Calculated properties

PtCuAl4 in C2/m, monoclinic, (100) facet, d_slab = 13.4 Å
functional: PET-OMat-S (machine-learned potential)
surface formation energy: 1.16 J/m2

AuNi5Te8 in I-4m2, tetragonal, platinum at the nickel position (Pt_Ni) (4-fold site), on 1 of 10 sublattice sites
functional: r2SCAN
DOS near EF (about ±0.4 eV): 0.566 states/eV per atom

RhPt2, (001) film, about 12 Å thick
functional: PBEsol
work function φ: 5.54 eV

Fe6Co3Pt4Ni3 in Cmmm, orthorhombic, aluminum at the iron position (Al_Fe) (next to 2 Co, 4 Fe, 2 Ni and 4 Pt), on 1 of 12 sublattice sites
functional: SOGGA11
DOS near EF (about ±0.4 eV): 0.969 states/eV per atom
DOS spin polarization near EF: -43.82 %
total spin moment ms of the cell: 46.47 Bohr magnetons
largest atomic spin magnetic moment: 2.792 Bohr magnetons

ZrNH in F-43m, (110) surface, 8.8 Å film
functional: HISS
valence band maximum below the vacuum level: 5.23 eV

WMn2 in P63/mmc, hexagonal, cobalt at the manganese position (Co_Mn) (site 1 of 2), x_Co = 4.17%
functional: HSE06
DOS near EF (about ±0.4 eV): 0.763 states/eV per atom

Ca8Y in I4/mmm, tetragonal, neutral missing calcium atom (V_Ca) (next to 10 Ca and 2 Y), 27-atom cell, Ca-rich growth conditions
functional: HSE06
remark: doubtful: it includes the strain energy of another functional's geometry
formation energy E_f: 1.37 eV

ScInCrF6 in C2, (100) surface, 11.6 Å film
functional: r2SCAN+rVV10
net magnetic moment μ: 0.44 μB/atom